Relaxed structures from a DFT study of interstitial Ta in Si3N4 (P63/m)

They can include metastable forms and reference structures, such as a clean host or a free molecule. Learned potentials proposed many of the starting structures, and made any amorphous part.

A periodic cell (N96Si72Ta, charge -1), relaxed in HSE06:
169
Lattice="0 -13.173 0 11.4082 -6.5865 0 -3.8027 6.5865 11.6245" pbc="T T T"
N 8.63 -15.344 0.733
Si 5.391 -14.706 0.718
Si 10.027 -14.321 0.727
N 5.212 -12.974 0.729
N 1.385 -11.203 0.714
N 8.965 -11.204 0.731
Si -0.201 -10.5 0.72
Si 7.382 -10.498 0.728
N 0 -8.781 0.717
N 4.814 -8.753 0.734
N 7.584 -8.781 0.737
Si 1.585 -8.094 0.737
Si 9.176 -8.11 0.723
Si 6.215 -7.731 0.736
N 1.379 -6.377 0.748
N 9.019 -6.385 0.727
N 5.193 -4.609 0.747
Si 3.592 -3.935 0.664
N 1.005 -2.154 0.738
N 3.8 -2.212 0.71
Si 2.429 -1.162 0.713
N 10.401 -17.585 2.17
Si 7.813 -15.841 2.178
N 6.222 -15.149 2.176
N 2.406 -13.379 2.166
N 10.001 -13.371 2.178
Si 5.182 -12.024 2.179
Si 2.215 -11.655 2.165
Si 9.814 -11.649 2.177
N 3.806 -10.975 2.173
N 6.582 -10.998 2.186
Si 4.011 -9.259 2.184
N 2.428 -8.552 2.183
N 10.017 -8.561 2.177
N 6.197 -6.787 2.19
Si 1.38 -5.425 2.186
Si 8.992 -5.424 2.171
Si 6.013 -5.059 2.194
N -0.004 -4.383 2.195
N 2.786 -4.414 2.152
N 7.608 -4.387 2.193
Si 0.201 -2.667 2.175
N 8.612 -15.326 3.621
Si 5.383 -14.701 3.627
Si 10.027 -14.324 3.63
N 5.218 -12.973 3.63
N 1.383 -11.204 3.615
N 8.982 -11.201 3.635
Si -0.205 -10.489 3.637
Si 7.396 -10.502 3.634
N 0.003 -8.773 3.617
N 4.821 -8.752 3.634
N 7.599 -8.784 3.64
Si 1.592 -8.104 3.637
Si 9.184 -8.102 3.621
Si 6.225 -7.736 3.64
N 1.42 -6.377 3.639
N 9.005 -6.378 3.623
N 5.163 -4.629 3.643
Si 3.582 -3.917 3.612
N 1.008 -2.158 3.627
N 3.794 -2.204 3.614
Si 2.428 -1.158 3.61
Si 5.197 -12.033 5.09
Si 2.245 -11.65 5.055
N 3.831 -10.978 5.062
N 6.601 -11.006 5.092
Si 4.016 -9.264 5.083
N 2.428 -8.569 5.085
N -1.375 -6.781 5.076
N 6.215 -6.79 5.097
Si 1.38 -5.438 5.092
Si 8.978 -5.392 5.057
Si -1.584 -5.068 5.083
Si 6.001 -5.06 5.1
N 0.006 -4.384 5.096
N 2.758 -4.383 5.076
N 7.587 -4.376 5.089
Si 0.205 -2.675 5.067
Si 7.798 -2.644 5.078
N -1.383 -1.981 5.07
N 6.195 -1.992 5.071
N 2.43 -0.207 5.056
N -1.043 2.203 5.052
N 8.564 -15.238 6.477
N 5.211 -12.985 6.543
N 1.405 -11.256 6.501
N 8.997 -11.191 6.541
Si 7.407 -10.499 6.54
N -0.008 -8.819 6.53
N 4.828 -8.778 6.532
N 7.617 -8.774 6.548
Si 1.568 -8.143 6.54
Si 9.196 -8.09 6.515
Si -1.376 -7.757 6.525
Si 6.213 -7.747 6.546
N 1.411 -6.397 6.538
N 9.134 -6.351 6.525
N 5.121 -4.65 6.534
Si 3.569 -3.904 6.535
N 0.979 -2.102 6.535
Si 2.448 -1.133 6.518
N 3.802 -2.186 6.553
Si 5.439 -1.552 6.573
Si -0.371 2.617 6.674
Ta -0.016 0.236 7.323
Si 5.201 -12.026 7.989
N 3.832 -10.978 7.988
N 6.606 -11.007 7.986
Si 4.024 -9.262 7.996
N 2.433 -8.575 7.984
N -1.38 -6.808 7.989
N 6.143 -6.82 7.992
Si 1.373 -5.456 7.997
Si -1.589 -5.102 7.989
Si 5.95 -5.091 7.997
N 7.511 -4.482 7.989
N -0.006 -4.388 7.989
N 2.746 -4.388 7.989
Si 8.049 -2.827 7.999
Si 0.228 -2.687 8.011
N 6.281 -2.034 7.99
N -1.306 -1.809 8.003
N 2.243 -0.177 8
Si 2.203 1.613 8.033
N -1.661 2.814 8.014
Si -2.383 1.199 8.061
Si -0.25 2.502 9.246
Si 7.409 -10.512 9.44
N -0.005 -8.852 9.428
N 7.61 -8.799 9.435
Si 1.561 -8.17 9.446
Si 6.229 -7.742 9.45
N 1.408 -6.409 9.444
N -2.409 -4.614 9.435
Si 3.565 -3.897 9.446
N 3.799 -2.178 9.428
Si 5.435 -1.547 9.406
N 5.215 0.193 9.435
N 4.833 -8.774 9.45
Si -1.362 -7.785 9.45
N 5.122 -4.642 9.456
N 1.022 -2.173 9.463
Si -2.24 -1.478 9.482
Si 2.426 -1.144 9.472
N -2.576 0.198 9.515
N 1.503 2.117 9.527
N -2.858 4.538 9.51
N -1.003 2.105 10.849
Si 5.209 -12.033 10.893
N 3.857 -10.977 10.938
N 6.615 -11.019 10.89
Si 4.024 -9.259 10.903
N 2.446 -8.548 10.904
N -1.366 -6.793 10.895
N 6.175 -6.789 10.903
Si 1.376 -5.449 10.893
Si -1.581 -5.081 10.89
Si 6 -5.057 10.895
N 0.003 -4.391 10.892
N 2.76 -4.397 10.902
N 7.582 -4.358 10.924
Si 0.205 -2.678 10.913
Si 7.79 -2.636 10.906
N -1.372 -1.954 10.906
N 6.187 -1.984 10.909
N 2.392 -0.188 10.912
Si -2.456 1.172 10.919
Si 2.257 1.558 10.931

A periodic cell (N96Si72Ta, charge -2, net moment 1 μB), relaxed in HSE06:
169
Lattice="0 -13.173 0 11.4082 -6.5865 0 -3.8027 6.5865 11.6245" pbc="T T T"
N 8.627 -15.334 0.682
Si 5.377 -14.709 0.682
Si 10.049 -14.336 0.682
N 5.224 -12.978 0.684
N 8.967 -11.206 0.685
Si -0.204 -10.506 0.746
Si 7.391 -10.475 0.68
N 0.015 -8.798 0.704
N 7.61 -8.761 0.701
N 4.811 -8.741 0.719
Si 1.599 -8.11 0.725
Si 9.199 -8.098 0.745
Si 6.223 -7.733 0.724
N 1.433 -6.383 0.72
N 5.165 -4.635 0.718
Si 3.586 -3.917 0.724
N 3.782 -2.202 0.701
Si 2.412 -1.158 0.745
N 1.378 -11.213 0.754
N 9.023 -6.374 0.754
N 1.007 -2.173 0.755
Si 7.799 -15.82 2.137
N 6.167 -15.263 2.092
N 10.133 -13.374 2.094
Si 5.22 -12.018 2.14
Si 9.799 -11.682 2.14
N 6.517 -10.884 2.09
N 10.395 -17.582 2.201
N 2.393 -13.385 2.2
Si 2.219 -11.657 2.201
N 3.807 -10.991 2.17
Si 4.021 -9.276 2.173
N 2.428 -8.566 2.177
N 10.027 -8.557 2.2
N 6.203 -6.788 2.177
Si 1.365 -5.431 2.174
Si 8.987 -5.424 2.202
Si 6.023 -5.053 2.172
N -0.013 -4.388 2.172
N 2.778 -4.409 2.176
N 7.616 -4.382 2.168
Si 0.202 -2.68 2.203
N 8.578 -15.312 3.6
Si 5.468 -14.692 3.584
Si 9.987 -14.267 3.585
N 5.268 -12.948 3.604
N 8.972 -11.259 3.606
N 1.382 -11.19 3.648
Si 7.359 -10.566 3.585
Si -0.207 -10.478 3.647
N -0.024 -8.761 3.625
N 4.816 -8.761 3.627
N 7.597 -8.816 3.625
Si 1.575 -8.108 3.622
Si 9.176 -8.117 3.647
Si 6.233 -7.756 3.622
N 1.413 -6.378 3.627
N 9.001 -6.383 3.649
N 5.181 -4.62 3.626
Si 3.601 -3.898 3.622
N 1.025 -2.187 3.649
N 3.833 -2.186 3.623
Si 2.438 -1.169 3.646
Ta 7.606 -13.173 4.359
Si 5.224 -12.08 5.133
Si 2.228 -11.653 5.096
N 3.827 -11 5.093
N 6.633 -11.035 5.118
Si 4.011 -9.283 5.071
N 2.421 -8.57 5.07
N -1.465 -6.813 5.114
N 6.211 -6.791 5.069
Si 1.365 -5.419 5.072
Si 8.978 -5.418 5.096
Si -1.665 -5.069 5.134
Si 6.036 -5.057 5.071
N -0.03 -4.401 5.095
N 2.778 -4.4 5.068
N 7.614 -4.358 5.093
Si 0.202 -2.689 5.096
Si 7.852 -2.607 5.133
N -1.378 -1.968 5.092
N 6.239 -1.914 5.112
N 2.39 -0.21 5.091
N -1.013 2.174 5.091
N 1.375 -11.195 6.541
Si -0.218 -10.484 6.545
N -0.004 -8.769 6.547
N 4.817 -8.765 6.517
N 7.595 -8.792 6.549
Si 1.584 -8.103 6.517
Si 9.188 -8.121 6.546
Si 6.225 -7.75 6.516
N 1.41 -6.376 6.518
N 9.009 -6.386 6.541
N 5.185 -4.617 6.517
Si 3.601 -3.908 6.515
N 1.025 -2.178 6.541
N 3.816 -2.199 6.545
Si 2.438 -1.156 6.544
N 8.694 -15.463 6.628
N 5.079 -12.972 6.624
N 9.044 -11.084 6.626
Si 7.412 -10.527 6.581
Si -1.416 -7.743 6.578
Si 5.412 -1.492 6.577
Si 5.163 -12.011 8.036
N 3.788 -10.963 8.014
N 6.584 -11.013 8.036
Si 4.008 -9.255 7.972
N 2.425 -8.548 7.964
N -1.421 -6.782 8.033
N 6.189 -6.8 7.964
Si 1.392 -5.429 7.973
Si -1.574 -5.051 8.036
Si 6.012 -5.076 7.973
N 0.022 -4.386 8.016
N 2.796 -4.414 7.963
N 7.601 -4.413 8.017
Si 0.217 -2.67 7.994
Si 7.82 -2.699 8.038
N -1.362 -1.952 8
N 6.244 -1.968 8.033
N 2.37 -0.204 7.998
Si -2.42 1.146 7.994
Si 2.204 1.523 7.993
N -1.008 2.154 7.999
N -0.007 -8.781 9.438
N 4.818 -8.758 9.417
N 7.607 -8.789 9.44
Si 1.585 -8.106 9.413
Si 6.226 -7.748 9.414
N 1.415 -6.381 9.418
N 5.177 -4.621 9.418
Si 3.597 -3.908 9.413
N 1.024 -2.173 9.448
N 3.807 -2.191 9.437
Si -2.21 -1.525 9.447
Si 2.426 -1.152 9.446
N -2.394 0.199 9.448
N 1.371 1.974 9.447
Si -0.215 2.675 9.447
Si 7.399 -10.508 9.471
Si -1.392 -7.741 9.47
N -2.416 -4.606 9.49
Si 5.4 -1.513 9.47
N 5.199 0.209 9.489
N -2.782 4.397 9.491
Si 5.183 -12.013 10.929
N 3.801 -10.972 10.902
N 6.59 -11.003 10.925
Si 4.009 -9.253 10.871
N 2.416 -8.568 10.852
N -1.415 -6.793 10.924
N 6.209 -6.796 10.853
Si 1.393 -5.433 10.872
Si -1.584 -5.068 10.929
Si 6.008 -5.074 10.872
N 0.008 -4.393 10.904
N 2.783 -4.398 10.851
N 7.602 -4.397 10.905
Si 0.215 -2.676 10.896
Si 7.811 -2.68 10.929
N -1.37 -1.975 10.896
N 6.232 -1.967 10.925
N 2.394 -0.199 10.894
Si -2.425 1.151 10.896
Si 2.211 1.525 10.895
N -1.024 2.172 10.895
